Calculated properties

## W_4 cluster on the clean RuAl(110) surface, energetically preferred 3D or upright adsorption geometry
DFT (PBEsol) results
minimum W–W distance within the cluster: 2.37 angstrom
closest contact with a surface Ru atom: 2.42 angstrom
Σq_Bader over the cluster atoms: 0.00 e
cluster-projected net spin moment, Hirshfeld scheme: 0.0 Bohr magnetons
adhesion energy relative to the free cluster frozen in its supported geometry (positive = bound): 12.99 eV

## (0001) face of bare ruthenium, ordered monolayer of the phosphonic acid C18H39O3P (R-PO(OH)2 → RPO3* + H2, R = octadecyl)
optB88-vdW on rev-vdW-DF2 geometries results
remark: this kind of calculation missed its lab check
grafting density giving the lowest per-molecule energy (of 3.17, 3.97 and 4.54): 4.54 molecules/nm²

## Cd-doped Si (Fd-3m, 3.12 at.% substitutional Cd, 1.5×10²¹ cm⁻³), neutral dopants in a periodic supercell, undoped r2SCAN lattice parameters
r2SCAN meta-GGA results
remark: not checked against measurements
calculated energy gap change attributable purely to doping-induced lattice strain: 0.025 eV

## a Ga vacancy near the interface of Si3N4 on the polar faces of Al0.25Ga0.75N, 3.9 Å into the Al0.25Ga0.75N from interface 2, the N face, (000-1), of Al0.25Ga0.75N against Si3N4, at a site bonded to 4 N
HSE06 hybrid DFT results
remark: one site in one model; a nearby site is lower; a lower state of another sort isn't counted; the defect moves or rebonds away from this site; this method missed its lab check; includes rebonding
defect transition level above the valence band of Al0.25Ga0.75N for charge -1 → -2, without lattice relaxation after the transition: 2.84 eV
E_rel (q: -1 → -2, after the vertical transition): 0.93 eV
defect transition level above the valence band of Al0.25Ga0.75N for charge -2 → -1, without lattice relaxation after the transition: 1.35 eV
E_rel (q: -2 → -1, after the vertical transition): 0.56 eV
ΔQ between the relaxed geometries of charge states -1 and -2: 20.6 amu^½ Å

## GaN(10-10) surface, no adsorbates or surface termination groups, reaction NH3 → NH2* + H* (dissociative adsorption), in-plane supercell area 0.99 nm²
transition-state theory on ωB97M-V//r²SCAN+rVV10 results
remark: r2SCAN+rVV10 missed its lab check on barriers
log10 k_ads→TS (k in s⁻¹) at 100 °C: 10.5
log10 k_ads→TS (k in s⁻¹) at 200 °C: 10.9
log10 k_ads→TS (k in s⁻¹) at 300 °C: 11.3
log10 k_ads→TS (k in s⁻¹) at 400 °C: 11.5

## 4H-SiC (P63mc), P–vacancy defect pair (P_C–v_C), 4H polytype, charge -1, C1 symmetry, atom: the defect's P, with 4 Si as neighbours
HSE06 at r²SCAN's lattice results
remark: the structure may be metastable in r2SCAN
Einstein frequency along the stiffest axis (all other atoms fixed): 470 1/cm

## ordered Hf0.5Zr0.5O2 (Cmmm), substitutional Li impurity at the Zr site (Li_Zr)
r²SCAN with HSE06 band edges results
remark: a further charge may be stable
upper limit of the stable charge-state range: 2 e
minimum stable charge q_min: -3 e

## gaseous Mg(OEt)2, name: diethoxomagnesium
binary-encounter-Bethe (BEB) theory on Hartree-Fock orbitals with an ωB97M-V threshold results
remark: this method missed its lab check
peak value of the total electron ionisation cross-section Q_ion: 16.9 Å²